DFT results

DFT (r2SCAN) gives Ba substituting for Sr in non-crystalline Sr–Ti–O (20 at.% Sr, 20 at.% Ti and 60 at.% O) (averaged over sites) (remark: the same calculation in HSE06 failed its lab check; a learned potential made the glass) a (0/+) charge transition level above the VBM of 0.10 eV and a (-/0) charge transition level above the VBM of 3.40 eV. hybrid DFT (HSE06) gives B at an interstitial site in non-crystalline Y–O (40 at.% Y and 60 at.% O) (averaged over sites) (remark: this method failed its lab check; a learned potential made the glass) a (+/3+) charge transition level above the VBM of 3.92 eV and a (+/3+) charge transition level below the CBM of 1.28 eV. DFT (r2SCAN) predicts that Hf substituting for Sc in non-crystalline Sc–O (40 at.% Sc and 60 at.% O) (averaged over sites) (remark: the same calculation in HSE06 failed its lab check; a learned potential made the glass) has a (0/+) charge transition level above the VBM of 3.98 eV, a (-/0) charge transition level above the VBM of 4.03 eV and a (-/+) charge transition level above the VBM of 4.01 eV. hybrid DFT (HSE06) gives Co substituting for Al in non-crystalline La–Al–O (20 at.% La, 20 at.% Al and 60 at.% O) (averaged over sites) (remark: this method failed its lab check; a learned potential made the glass) a (0/+) charge transition level above the VBM of 0.85 eV, a (0/+) charge transition level below the CBM of 4.42 eV, a (-/0) charge transition level above the VBM of 2.25 eV, a (-/0) charge transition level below the CBM of 3.02 eV, a (2-/-) charge transition level above the VBM of 4.70 eV and a (2-/-) charge transition level below the CBM of 0.56 eV.